First-principles data

[PET-MAD-S 1.6 (machine-learned potential)] La5AgS8 (F-43m): formation energy = -2.15 eV per atom
[DFT-PBEsol] YGa4AlN6 (P3m1): formation energy = -0.78 eV per atom
[DFT-PBEsol] LaY3Fe4C4 (I4mm): formation energy = -0.32 eV per atom
[DFT-PBEsol] LaB₂C₂ (#127): formation energy = -0.48 eV per atom
[DFT-r2SCAN] Cd2HgZnTe4 (Pm): formation energy = -0.46 eV per atom
[DFT-r2SCAN] Cd₄Bi (#164): formation energy = 0.10 eV per atom
[optB88-vdW] ZrVC (I-42d) (remark: doubtful: it includes the strain energy of another functional's geometry): formation energy = -0.49 eV per atom
[DFT (LDA)] Cd₃Hg₃Se₅Te (#156) (remark: doubtful: it includes the strain energy of another functional's geometry): formation energy = -0.34 eV per atom
[OFR2] Y₄Se₃O₄ (#38): formation energy = -2.98 eV per atom
[DFT-r2SCAN] Ir₃RhP₄S₄ (#146): formation energy = -0.88 eV per atom
[LAK] Sr4As (Pm-3m): formation energy = -0.51 eV per atom
[optB86b-vdW] Sc3Rh3FeCo2Cd3 (Imm2) (remark: doubtful: it includes the strain energy of another functional's geometry): formation energy = -0.27 eV per atom